Compound; Symmetry; System; Method; Remark; Result
trigonal As4NI; P3m1, No. 156; -; rev-vdW-DF2; -; mean atomic volume 21 Å3/atom
RbIF2; R-3m; on the lattice of CsIF2; PBE0; -; computed lowest direct bandgap 4.955 eV
tetragonal ScYCaO4; I4mm, No. 107; -; MACE-MPA-0 (machine-learned potential); -; mean atomic volume 14 Å3/atom
trigonal Al3P2As; P3m1, No. 156; -; PBEsol; -; "c13 43.76 GPa; c33 157.5 GPa; c44 38.34 GPa"
delafossite CuAlO2; R-3m; +1.2% biaxial strain in the (0001) plane; PBEsol; -; computed lowest direct bandgap 2.598 eV
monoclinic SnSi2O6; C2, No. 5; -; PET-OMAD-S (machine-learned potential); -; mean atomic volume 14 Å3/atom
In2GaAlSb4; Pmm2; +2% biaxial strain in the (001) plane; PBEsol; -; "longest In–neighbour distance in the first coordination sphere 2.820 angstrom; strain component in the direction normal to (001) -2.002 %"
ZrSe2; -; 2D slab, uniaxial ΔL/L0 = +6% along the in-plane direction orthogonal to a shortest lattice vector; GFN1-xTB (tight binding); without LO-TO splitting; top zone-centre optical mode 197 cm⁻¹
CaMg2As2; P-3m1; -; r2SCAN; -; Debye temperature from elastic constants 399.3 K
Nb4CN3; R-3m; +3% shear strain between [0001] and [1-100]; PET-OMAD-S (machine-learned potential); -; "strain-induced change in total energy 5.555 meV per atom; shearing stress (τ) 5.391 GPa"
monoclinic ordered Ge0.5Si0.5O2; P21, No. 4; -; MACE-MPA-0 (machine-learned potential); -; mean atomic volume 16 Å3/atom
full-Heusler SnMnNi2; -; -; LDA; -; "near-Fermi-level density of states (DOS, window half-width ≈ 0.2 eV) 0.673 states/eV per atom; mean Fermi velocity ⟨vF⟩ 4.159 10⁵ m/s; spin polarization near EF -28.96 %; Voigt–Reuss–Hill shear modulus 37.63 GPa; E_Hill 105.7 GPa; c11 202.4 GPa"